HCOOH* → COOH* + H* on Mo(321) precovered with 5.4 I/nm², 1.11 nm² cell
functional: RPBE//rev-vdW-DF2
remark: the layer rearranges into a higher form than its reference, and a lower one may exist; no saddle, as the path falls straight to the products; the reactant is unbound in this method, so this means little
energy of the proposed path's top above the adsorbed reactant: 0.07 eV

reaction Al(C2H5)3* → Al(C2H5)2* + C2H5* on Al-terminated θ-CuAl2(001) precovered with 3.3 (Cp) per nm², 1.83 nm² cell
functional: rev-vdW-DF2
remark: this method missed its lab check on clean surfaces' barriers; the surface itself rearranges; the layer rearranges into a higher form than its reference, and a lower one may exist; the search may have missed a lower arrangement of the layer; the barrier may be far too high, as the top wasn't joined to the reactant; getting through the layer probably has a higher barrier; no saddle, as the path falls straight to the products
energy of the proposed path's top above the adsorbed reactant: 1.63 eV
energy of the proposed path's top relative to the gas-phase reactant: 0.62 eV

Ir(cyclo[C(CH2CH2)CHCHCHCH])(cod)* dissociation on Ir(100) (yielding Ir(cod)* + cyclo[C(CH2CH2)CHCHCHCH]*), cod: 1,5-cyclooctadiene
functional: optB88-vdW//rev-vdW-DF2
remark: the same calculation in rev-vdW-DF2 missed its lab check; an adsorbate's ring lies on the surface, and has nearly left its metal; close to its periodic image, so may depend on the cell's size; the barrier may be far too high, as the path may not begin at the reactant's lowest pose; no saddle, as the path falls straight to the products
energy of the proposed path's top above the adsorbed reactant: 0.54 eV

surface reaction BCl2_ads → BCl_ads + Cl_ads on single-crystal Rh(100)
functional: RPBE//rev-vdW-DF2
remark: no saddle was found on the path
energy of the proposed path's top above the adsorbed reactant: 0.20 eV